DFT results

LDA predicts that Zn and Ge co-doped wurtzite AlN (16.7% and 16.7% of cation sites, respectively) (fully relaxed, single Al32Zn8Ge8N48 SQS) has a c-axis longitudinal acoustic velocity with piezoelectric stiffening of 9.51 km s⁻¹.
PBEsol predicts that Mg and Ge co-doped wurtzite AlN (4.17% and 4.17% of cation sites, respectively) (fully relaxed, single Al44Mg2Ge2N48 SQS) has a c-axis longitudinal acoustic velocity with piezoelectric stiffening of 10.53 km s⁻¹.
HSE06 predicts that Ca and Sn co-doped wurtzite GaN (12.5% and 12.5% of cation sites, respectively) (fully relaxed, single Ga36Ca6Sn6N48 SQS) (remark: not checked against measurements) has a c-axis longitudinal acoustic velocity with piezoelectric stiffening of 7.17 km s⁻¹.
HSE06 gives wurtzite-structure GaN with 8.33% of its cation sites occupied by Gd (fully relaxed, single Ga44Gd4N48 SQS) (remark: not checked against measurements) a c-axis longitudinal acoustic velocity with piezoelectric stiffening of 7.37 km s⁻¹.
r2SCAN+rVV10 gives wurtzite-structure Al0.83Sc0.17N with 8.33% of its cation sites occupied by Gd (fully relaxed, single Al36Sc8Gd4N48 SQS) a c-axis longitudinal acoustic velocity with piezoelectric stiffening of 8.63 km s⁻¹.
r2SCAN+rVV10 gives Zn and Zr co-doped wurtzite AlN (16.7% and 16.7% of cation sites, respectively) ((0001) film, -1% epitaxial strain, one Al32Zn8Zr8N48 SQS supercell) (remark: not checked against measurements) a c-axis longitudinal acoustic velocity with piezoelectric stiffening of 8.61 km s⁻¹.
LDA predicts that wurtzite-structure Al0.75Sc0.25N with 16.7% of its cation sites occupied by Y ((0001) film, 0% epitaxial strain, one Al28Sc12Y8N48 SQS supercell) (remark: not checked against measurements) has a c-axis longitudinal acoustic velocity with piezoelectric stiffening of 7.86 km s⁻¹.
LDA gives Zn and Ge co-doped wurtzite GaN (16.7% and 16.7% of cation sites, respectively) (fully relaxed, single Ga32Zn8Ge8N48 SQS) (remark: not checked against measurements) a c-axis longitudinal acoustic velocity with piezoelectric stiffening of 7.94 km s⁻¹.
r²SCAN gives wurtzite-type AlN containing Zr at 18.8% of cation sites and charge-balancing cation vacancies at 6.25% of cation sites (fully relaxed, single Al36Zr9N48 SQS) a c-axis longitudinal acoustic velocity with piezoelectric stiffening of 8.60 km s⁻¹.
r2SCAN+rVV10 predicts that Be and Sn co-doped wurtzite GaN (16.7% and 16.7% of cation sites, respectively) (fully relaxed, single Ga32Be8Sn8N48 SQS) (remark: not checked against measurements) has a c-axis longitudinal acoustic velocity with piezoelectric stiffening of 7.79 km s⁻¹.
r2SCAN+rVV10 gives wurtzite GaN with Be on 12.5% of the cation sites and compensating vacancies on 4.17% of the N sites (stress-free, one quasi-random Ga42Be6N46 cell) (remark: not checked against measurements) a c-axis longitudinal acoustic velocity with piezoelectric stiffening of 8.13 km s⁻¹.
LDA predicts that wurtzite GaN with B on 4.17% of the cation sites ((0001) film at -2% biaxial strain, one quasi-random Ga46B2N48 cell) (remark: not checked against measurements) has a c-axis longitudinal acoustic velocity with piezoelectric stiffening of 8.52 km s⁻¹.